With PBEsol on HSE06 geometries, we obtain for a Ga–Ta defect pair (Ga_Zr–Ta_Zr) in monoclinic ZrO₂ (charge +1, spin 1/2, about C1 symmetry, nucleus: Zr with 7 O at 2.04 to 2.27 Å, 2.27 Å from the atom with the most spin) (remark: a lower, rearranged state exists) a ⁹¹Zr quadrupole coupling constant C_Q of -31.1 MHz and an integrated spin magnetization in the atom's Voronoi volume of -0.012 electrons. With r2SCAN on HSE06 geometries, we obtain for an Al–Ta defect pair (Al_Hf–Ta_Hf) in ordered Hf₀.₅Zr₀.₅O₂ (space group Pc) (polar orthorhombic phase, Hf and Zr in alternate (001) planes, charge +1, spin 1/2, about C1 symmetry, nucleus: Zr with 7 O at 2.01 to 2.37 Å, 2.37 Å from the atom with the most spin) a ⁹¹Zr quadrupole coupling constant C_Q of -47.3 MHz and an integrated spin magnetization in the atom's Voronoi volume of -0.007 electrons.